Calculated properties

Ir(111) (clean surface), Cl atom (in Cl3Hf; bonded to Hf, and to Ir of the surface) of the adsorbed product of the step HfCl4 → HfCl3* + Cl*, adsorbed at a surface density of 0.98 × 10¹⁴ per cm²
functional: PBEsol ΔSCF on r²SCAN+rVV10 geometries
remark: not checked against measurements; the product may have lower forms
Cl 2p3/2 core-electron binding energy shift (ΔCEBE) relative to Cl bound to Hf in an isolated HfCl4 molecule once the adsorbate-free substrate's work function is added: -1.74 eV

bare Si(100) p(2×2) surface with tilted dimers, Cl atom (bonded to Si) of intact adsorbed SiMe2Cl2, adsorbed at a surface density of 0.85 × 10¹⁴ per cm²
functional: HSE06 ΔSCF on r²SCAN+rVV10 geometries
remark: not checked against measurements; at best metastable, as a reacted form is lower
core-level Cl 2p3/2 binding-energy shift (relative to Cl bonded to Si in gaseous SiMe2Cl2): -0.11 eV

Cu(111) (clean surface), Cl atom (bonded to 3 Cu of the surface; one of 2 alike) of reacted SO2Cl2 (split into O2S (on Cu) and 2 × Cl (on Cu)), adsorbed at a surface density of 1.14 × 10¹⁴ per cm²
functional: RPBE ΔSCF on r²SCAN+rVV10 geometries
remark: not checked against measurements; other products may be lower
Cl 2p3/2 core-electron binding energy shift (ΔCEBE) relative to Cl bound to S in an isolated SO2Cl2 molecule once the adsorbate-free substrate's work function is added: -4.17 eV

O-precovered Ru(0001) (0.25 ML, hcp sites, 2×2), Cl atom (bonded to Si, and to Ru of the surface) of intact adsorbed Si(nPr)Cl3, adsorbed at a surface density of 0.99 × 10¹⁴ per cm²
functional: PBEsol ΔSCF on r²SCAN+rVV10 geometries
remark: not checked against measurements; at best metastable, as a reacted form is lower
core-level Cl 2p3/2 binding-energy shift (relative to Cl bonded to Si in gaseous Si(nPr)Cl3, after adding the adsorbate-free surface's work function): -0.93 eV

adsorbate-free hexagonal La2O3(0001), Cl atom (in ClMoO2; bonded to Mo) of the adsorbed product of the step MoO2Cl2 → MoO2Cl* + Cl*, adsorbed at a surface density of 0.83 × 10¹⁴ per cm²
functional: r²SCAN ΔSCF on r²SCAN+rVV10 geometries
remark: not checked against measurements; the product may have lower forms; a little less sure, as it converged slowly
EB(Cl 2p3/2) − EB(Cl 2p3/2, Cl bonded to Mo in MoO2Cl2 gas): -3.84 eV
final-state contribution to the Cl 2p3/2 core-level shift relative to Cl bonded to Mo in gas-phase MoO2Cl2: -1.14 eV

amorphous SiO2 with 4.1 OH groups/nm², Cl atom (bonded to B; accepting an H bond from O; one of 3 alike) of intact adsorbed BCl3, adsorbed at a surface density of 0.69 × 10¹⁴ per cm²
functional: HSE06 ΔSCF on r²SCAN+rVV10 geometries
remark: not checked against measurements; one small patch, and a learned potential made the glass; the surface is metastable, as it has a lower form
EB(Cl 2p3/2) − EB(Cl 2p3/2, Cl bonded to B in BCl3 gas): -1.76 eV

bare α-Al2O3(0001), Cl atom (in CH3Cl2Si; bonded to Si, and to Al of the surface) of reacted SiMeCl3 (split into CH3Cl2Si (on Al and O) and Cl (on Al)), coverage 0.73 per nm²
functional: PBEsol ΔSCF on r²SCAN+rVV10 geometries
remark: not checked against measurements; other products may be lower
core-level Cl 2p3/2 binding-energy shift (relative to Cl bonded to Si in gaseous SiMeCl3): -0.68 eV

hydroxylated wz-ZnO(0001) (5.6 μ-OH nm⁻²), Cl atom (in Cl3Hf; bonded to Hf, and to Zn of the surface; one of 2 alike) of the adsorbed product of the step O-H* + HfCl4 → O-HfCl3* + HCl, adsorbed at a surface density of 0.92 × 10¹⁴ per cm²
functional: HSE06 ΔSCF on r²SCAN+rVV10 geometries
remark: not checked against measurements; the slab has an unscreened polarization field; the product may have lower forms
EB(Cl 2p3/2) − EB(Cl 2p3/2, Cl bonded to Hf in HfCl4 gas): -4.20 eV